First-principles data

Ni4Pt3 (R-3m) | r2SCAN | net magnetic moment μ: 0.57 Bohr magnetons per atom
Ba3HfTiMnO9 (P3m1) | PBEsol | net magnetic moment μ: 0.20 Bohr magnetons per atom